Computed values

## ZnMgSi2O6 (space group I222)
LDA results
remark: doubtful: it includes the strain energy of another functional's geometry
energy of mixing from ZnSiO3 and MgSiO3 in the Ibam structure: -3.596 meV/atom

## Mg3ZnSi4O12 (space group C2)
HSE12s results
remark: doubtful: it includes the strain energy of another functional's geometry
energy of mixing from ZnSiO3 and MgSiO3 in the Ibam structure: -1.670 meV/atom